First-principles data

G0W0@r2SCAN + r2SCAN relaxation energies gives As_W in monoclinic WO3 (P21/c, no. 14) (remark: a lower state may be missing; the carriers may be the host's own; a charge may not be stable; the host's gap is unsure; the carriers probably lie mostly on the host's atoms; a doubtful quasiparticle; not converged with the cell's size; not checked against measurements) a transition level ε(+3/+2) measured from the VBM of 0.12 eV.
hybrid DFT (HSE06) gives interstitial Ti in B-Nb2O5 (C2/c) (remark: a lower state may be missing; less sure for a partly filled d or f shell; the host's gap is unsure; this method missed its lab check) a transition level ε(+4/+3) measured from the VBM of 3.30 eV, a transition level ε(+4/+3) measured down from the CBM of 0.87 eV, a transition level ε(+3/+2) measured from the VBM of 3.78 eV and a transition level ε(+3/+2) measured down from the CBM of 0.39 eV.
r2SCAN+rVV10 predicts that an in-layer molybdenum interstitial in freestanding single-layer 2H-MoS2 biaxially stretched by 4% (remark: such values missed their lab check) has a transition level ε(+1/0) measured from the VBM of -0.04 eV, a transition level ε(+1/0) measured down from the CBM of 0.92 eV and a (+1/0) transition level referenced to vacuum of -5.95 eV.
dielectric-dependent range-separated hybrid r2SCAN predicts that In on Se's site in free-standing monolayer InSe (remark: the same atoms are lower as another defect; such values missed their lab check) has a transition level ε(+1/0) measured from the VBM of 1.25 eV, a transition level ε(+1/0) measured down from the CBM of 1.92 eV and a (+1/0) transition level referenced to vacuum of -5.69 eV.
hybrid DFT (HSE06) gives Au_i in alpha-Si3N4 (remark: a lower state may be missing; spin-orbit coupling matters here, and is left out; less sure for a partly filled d or f shell; the carriers may be the host's own; a charge may not be stable; the host's gap may be too narrow; this method missed its lab check) a transition level ε(-1/-3) measured from the VBM of 5.81 eV and a transition level ε(-1/-3) measured down from the CBM of 0.32 eV.
DD-RSH-CAM gives As_Ge in α-quartz GeO2 (P3121, no. 152) (remark: the host's gap may be too wide; this method missed its lab check) a transition level ε(+1/-1) measured from the VBM of 6.46 eV and a transition level ε(+1/-1) measured down from the CBM of 2.21 eV.
hybrid DFT (HSE06) predicts that Ar_i in baddeleyite-type HfO2 (remark: the carriers may be the host's own; a lower state may be missing; the host's gap may be too narrow; this method missed its lab check) has a transition level ε(+2/0) measured from the VBM of 1.63 eV, a transition level ε(+2/0) measured down from the CBM of 4.06 eV, a transition level ε(0/-1) measured from the VBM of 5.45 eV and a transition level ε(0/-1) measured down from the CBM of 0.23 eV.
DD-RSH-CAM gives W_i in 4H-SiC (P63mc, no. 186) (remark: a lower state may be missing; spin-orbit coupling matters here, and is left out; less sure for a partly filled d or f shell; a charge may not be stable; this method missed its lab check) a transition level ε(+4/+3) measured from the VBM of 0.28 eV and a transition level ε(+4/+3) measured down from the CBM of 3.06 eV.
DD-r2SCAN gives Ag on Si's site next to interstitial H in diamond cubic Si (Fd-3m) (net spin 2 μB at charge 0 and 1 μB at charge -1) (remark: the spin is unsure) a transition level ε(0/-1) measured from the VBM of 0.75 eV and a transition level ε(0/-1) measured down from the CBM of 0.40 eV.
DFT (r2SCAN) gives the V_O–H_i center in beta-Ga2O3 (O site type: 3 × Ga at mean 1.91 Å, spin polarization 1 μB at q = +2 and 0 μB at q = +1, metastable minimum used for q = +1) (remark: one charge is never the lowest (negative U); the pair isn't bound at some charges; this method missed its lab check) a transition level ε(+2/+1) measured from the VBM of 1.30 eV and a transition level ε(+2/+1) measured down from the CBM of 1.72 eV.
rev-vdW-DF2 gives S-substitutional As in freestanding ML 1T-SnS2 (remark: one charge is never the lowest in HSE06 (negative U); such values missed their lab check) a transition level ε(0/-1) measured from the VBM of 0.82 eV, a transition level ε(0/-1) measured down from the CBM of 0.67 eV and a (0/-1) transition level referenced to vacuum of -6.13 eV.
r2SCAN+rVV10 with HSE06 band edges predicts that interstitial W in zinc-blende GaSb (F-43m) (remark: an unsure finite-size correction; a lower state may be missing; spin-orbit coupling matters here, and is left out; less sure for a partly filled d or f shell; a charge may not be stable) has a transition level ε(+2/+1) measured from the VBM of 0.10 eV and a transition level ε(+2/+1) measured down from the CBM of 0.78 eV.